crystal  symmetry  system  theory  remark  0–0 transition energy for electron capture starting from charge state 0 [eV]  relaxation energy E_rel (electron capture, initial charge 0) [eV]  average phonon energy for electron capture in charge state 0 [meV]  classical energy barrier to non-radiative electron capture by the defect in charge state 0 [eV]  photoluminescence peak energy for radiative recombination of a conduction-band electron with the defect in charge state 0 [eV]  emission FWHM at room temperature for electron capture in charge state 0 [eV]
Si2CN4  Aea2  interstitial P  hybrid DFT (HSE06)  a lower state may be missing; this method missed its lab check on levels  3.04  1.94  63  0.16  1.10  0.90